[r2SCAN] Sc18Zr6TaAl15C32 (#8): calculated E_gap = 0.0 eV
[r²SCAN+rVV10] RbPt2IrSe6 (#162): incompressibility = 31 GPa